r2SCAN+rVV10 run on bare Mo(110), full inhibitor layer of benzoic acid (bound by PhCOOH → C7H5O2* + ½ H2), 1.54 nm² cell, 2.0 molecules per nm² finished: diameter of the widest opening once the most weakly held molecule is removed = 7.2 Å, fraction of the surface covered by the molecules' van der Waals spheres = 0.86, diameter of the widest opening = 2.1 Å, mean height of the molecules' top atoms above the surface = 2.8 Å